{"formula": "rhombohedral SrRh2Zn", "sg": "R-3m", "case": "(11-20) facet, 10.9-Å-thick slab", "xc": "r2SCAN+D3(BJ)-ATM", "density of states within about 0.2 eV of the Fermi level [states/eV per atom]": 0.815}
{"formula": "SrPdP", "sg": "I41md", "case": "(100) surface, 6.3 Å film", "xc": "GGA-PBEsol", "density of states within about 0.2 eV of the Fermi level [states/eV per atom]": 0.707}